Task: estimate the r2SCAN result for PaFeNiH6 in P-6m2.
Answer: absolute local spin moment on Pa including SOC 0.57 μB, absolute local spin moment on Fe including SOC 1.45 μB and net spin magnetisation including spin-orbit coupling 0.55 μB per formula unit

Q: What does r2SCAN+U+rVV10 give for FeI2 in C2/m?
A: The absolute local spin moment on Fe including SOC is 3.63 μB.

Q: What does r2SCAN+rVV10 give for Ba2 Ce1 Pa1 Sb4 in P2/m?
A: The absolute local spin moment on Ce including SOC is 0.99 μB.

Q: What does r2SCAN give for K2ZrIrO6 in Fm-3m?
A: The absolute local spin moment on Ir including SOC is 0.91 μB.

Task: estimate the r2SCAN result for Co2 Pt1 in Immm.
Answer: absolute local spin moment on Co including SOC 2.08 μB, absolute local spin moment on Pt including SOC 0.41 μB and net spin magnetisation including spin-orbit coupling 4.31 μB per formula unit

Task: estimate the r2SCAN result for Cu2 O4 Pt1 in C2/m.
Answer: absolute local spin moment on Cu including SOC 0.57 μB

Task: estimate the r2SCAN result for Cl6 Li1 Na1 Re1 in P-31c.
Answer: absolute local spin moment on Re including SOC 1.79 μB

Task: estimate the r2SCAN result for Co1 Hf2 Zn1 in P4/mmm.
Answer: absolute local spin moment on Co including SOC 1.57 μB

Task: estimate the r2SCAN+rVV10 result for Cr2 Na3 Te6 V1 in C2/m.
Answer: absolute local spin moment on Cr including SOC 3.23 μB, absolute local spin moment on V including SOC 2.30 μB and net spin magnetisation including spin-orbit coupling 8.21 μB per formula unit

Q: What does r2SCAN+rVV10 give for Mo1 Nb1 Ta2 Te8 in Imm2?
A: The absolute local spin moment on Nb including SOC is 0.26 μB and the absolute local spin moment on Mo including SOC is 0.37 μB.

Task: estimate the r2SCAN+U+rVV10 result for Cl6 Fr2 K1 Mo1 in Fm-3m.
Answer: absolute local spin moment on Mo including SOC 2.14 μB

Task: estimate the r2SCAN result for Am1 O12 Y6 in R-3.
Answer: absolute local spin moment on Am including SOC 3.01 μB and net spin magnetisation including spin-orbit coupling 2.86 μB per formula unit

Q: What does r2SCAN give for Bi1 Mn1 Pd5 in P4/mmm?
A: The absolute local spin moment on Mn including SOC is 4.22 μB and the net spin magnetisation including spin-orbit coupling is 4.57 μB per formula unit.

Task: estimate the r2SCAN result for Ni3 Pt2 in I4/mmm.
Answer: absolute local spin moment on Ni including SOC 0.82 μB, absolute local spin moment on Pt including SOC 0.21 μB and net spin magnetisation including spin-orbit coupling 2.66 μB per formula unit

Task: estimate the r2SCAN result for Ge2 Ni2 U1 in I4/mmm.
Answer: absolute local spin moment on U including SOC 2.17 μB

Q: What does r2SCAN give for Bi2 Fe1 Sc8 in Immm?
A: The absolute local spin moment on Fe including SOC is 0.62 μB.

Q: What does r2SCAN give for ScNiRhSn in F-43m?
A: The absolute local spin moment on Ni including SOC is 0.31 μB.

Task: estimate the r2SCAN result for Ni5 Pt6 Zn1 in Immm.
Answer: absolute local spin moment on Pt including SOC 0.32 μB and net spin magnetisation including spin-orbit coupling 6.33 μB per formula unit

Q: What does r2SCAN+U give for Cd2CoNpO6 in P21/c?
A: The absolute local spin moment on Co including SOC is 2.56 μB, the absolute local spin moment on Np including SOC is 1.10 μB and the net spin magnetisation including spin-orbit coupling is 3.94 μB per formula unit.

Task: estimate the r2SCAN result for Au1 La1 Ni4 in P-6m2.
Answer: absolute local spin moment on Ni including SOC 0.40 μB and net spin magnetisation including spin-orbit coupling 1.23 μB per formula unit

Q: What does r2SCAN give for Cu1 Li1 Pu1 S3 in P2_1/m?
A: The absolute local spin moment on Pu including SOC is 3.94 μB and the net spin magnetisation including spin-orbit coupling is 3.85 μB per formula unit.

Q: What does r2SCAN+rVV10 give for K3 Pu1 Se8 Y3 in R-3m?
A: The absolute local spin moment on Pu including SOC is 3.98 μB.

Task: estimate the r2SCAN result for Fe1 Mn1 Nb1 Sn1 in F-43m.
Answer: absolute local spin moment on Mn including SOC 2.94 μB and absolute local spin moment on Fe including SOC 2.43 μB

Task: estimate the r2SCAN+U result for O6 Rb1 U1 W1 in Imma.
Answer: absolute local spin moment on U including SOC 0.83 μB

Q: What does r2SCAN+rVV10 give for CsUSe3 in Pm-3m?
A: The absolute local spin moment on U including SOC is 1.21 μB.

Task: estimate the r2SCAN+rVV10 result for Po3 Sc1 U1 in Cmcm.
Answer: absolute local spin moment on U including SOC 2.70 μB and net spin magnetisation including spin-orbit coupling 2.91 μB per formula unit

Q: What does r2SCAN+U give for Br6 Pu1 Rb1 Tl2 in P2_1/c?
A: The absolute local spin moment on Pu including SOC is 4.64 μB and the net spin magnetisation including spin-orbit coupling is 4.85 μB per formula unit.

Task: estimate the r2SCAN+U result for Ni1 O8 P2 Sb1 in P2_1/m.
Answer: absolute local spin moment on Ni including SOC 1.71 μB

Q: What does r2SCAN give for Mo1 Pt9 Zn2 in P4/mmm?
A: The absolute local spin moment on Mo including SOC is 0.42 μB and the net spin magnetisation including spin-orbit coupling is 0.46 μB per formula unit.

Task: estimate the r2SCAN result for C3 Ni3 W4 Y2 in C2/c.
Answer: absolute local spin moment on Ni including SOC 0.42 μB and net spin magnetisation including spin-orbit coupling 1.30 μB per formula unit

Task: estimate the r2SCAN result for CePtAl in Pnma.
Answer: absolute local spin moment on Ce including SOC 0.90 μB and net spin magnetisation including spin-orbit coupling 1.08 μB per formula unit

Task: estimate the r2SCAN+U result for Ni2 O24 P6 V3 W1 in P1.
Answer: absolute local spin moment on Ni including SOC 1.76 μB, absolute local spin moment on V including SOC 1.51 μB, absolute local spin moment on W including SOC 0.43 μB and net spin magnetisation including spin-orbit coupling 1.04 μB per formula unit